First-principles data

Compound; Space group; System; Method; Density of electronic states g(E) within roughly 0.2 eV on either side of the Fermi level [states/eV per atom]
SrPd2Si2(100) slab; I4/mmm; 8.5 Å thin film; r²SCAN; 0.594